First-principles data

compound  symmetry  case  functional  result
TaWPd6  Cmmm  -  HSE06 hybrid DFT  density of states within about 0.4 eV of the Fermi level 0.360 states/eV per atom; shear modulus (Hill average) 97.77 GPa; Young's modulus (Hill average) 258.7 GPa; highest zone-centre vibration of the computed cell 243.9 cm⁻¹; energy of mixing from TaPd3 and WPd3 in the I4/mmm structure -7.701 meV/atom; Poisson's ratio (Hill average) 0.323
Ca2Pd2Zn  C2/m  -  r2SCAN meta-GGA  density of states within about 0.4 eV of the Fermi level 0.388 states/eV per atom
LaRu2Ge2N  Fmmm, no. 69  -  DFT-LDA  density of states within about 0.4 eV of the Fermi level 0.540 states/eV per atom
V3Cr2W7  Immm, no. 71  +1.2% (100) biaxial strain  DFT-LDA  density of states within about 0.4 eV of the Fermi level 0.540 states/eV per atom
D022 TaAl3  I4/mmm, no. 139  -  DFT (PBEsol)  density of states within about 0.4 eV of the Fermi level 0.190 states/eV per atom; highest zone-centre vibration of the computed cell 361.8 cm⁻¹
Li2Cu3Ni3  Fmmm, no. 69  -  DFT-LDA  density of states within about 0.4 eV of the Fermi level 0.837 states/eV per atom
IrGaO4  Cmmm, no. 65  -  rMS-RPBEl  density of states within about 0.4 eV of the Fermi level 0.518 states/eV per atom
PbGe5Si2  Pmm2, no. 25  -  r2SCAN meta-GGA  density of states within about 0.4 eV of the Fermi level 0.038 states/eV per atom
Ta8Ge3C  P422, no. 89  -  HSE06 hybrid DFT  density of states within about 0.4 eV of the Fermi level 0.387 states/eV per atom; shear modulus (Hill average) 108.1 GPa; Young's modulus (Hill average) 280.3 GPa; elastic constant C11 374.4 GPa; elastic constant C12 158.1 GPa; elastic constant C13 173.7 GPa
NbCu  P2/m, no. 10  -  HSE06 hybrid DFT  density of states within about 0.4 eV of the Fermi level 0.654 states/eV per atom
AlB2-type ZrB2  P6/mmm  -  TM  density of states within about 0.4 eV of the Fermi level 0.107 states/eV per atom
PdTe5  P2/m, no. 10  -  v2-sregTM  density of states within about 0.4 eV of the Fermi level 0.427 states/eV per atom